DFT results

When CsAuI2Cl [I4/mmm] is calculated with r²SCAN+rVV10, the nearest neighbours (Au–Cl) is 2.32 Å, the nearest neighbours (Au–I) is 2.68 Å and the nearest neighbours (Cs–I) is 4.01 Å.
When Zn<sub>2</sub>In [P6<sub>3</sub>/mmc] is calculated with r2SCAN, the resistivity times mean free path along worst axis is 10.9 ×10⁻¹⁶ Ω m².
We ran r²SCAN+rVV10 on LiAuThTe<sub>3</sub> [Cmcm] and found that its formation energy is -1.00 eV per atom.
We ran r²SCAN+rVV10 on Pb<sub>2</sub>O(OH)I [C2/m] and found that its density is 6.38 g/cm³.
When InHfNbO<sub>6</sub> [P-31c] is calculated with r²SCAN shifted to the HSE06 gap, the refractive index at long wavelengths is 2.13, the electronic permittivity is 4.53, the refractive index at 589 nm is 2.18, the birefringence at long wavelengths is 0.143, the birefringence at 589 nm is 0.151 and the Abbe number is 28.
When BaSr2In2O6 [I4mm] is calculated with r²SCAN shifted to the HSE06 gap, the theoretical onset above band gap is 0.91 eV, the onset of direct absorption at 10 per μm is 5.02 eV, the direct absorption at 589 nm is 0.00 per μm and the efficiency of an ideal solar cell 0.5 μm thick by direct absorption is 2.4 %.
We ran r2SCAN on BaPdZn6 [P4/mmm] and found that its unscreened plasma energy of free electrons is 5.20 eV, its least unscreened plasma energy over polarisations is 4.18 eV, its lowest plasmon is 10.56 eV, its plasmonic quality −ε1/ε2 at 633 nm is 1.2, its sunlight absorbed by an opaque piece is 26 % and its daylight through a 10 nm film is 27 %.
When monoclinic SnZnAg₂TeS₃ [#8] is calculated with r²SCAN+rVV10, the electron mass (at 8° from a) is 0.12 m_e, the electron mass (along b) is 0.12 m_e and the electron mass (at 8° from the normal to the ab plane) is 0.18 m_e.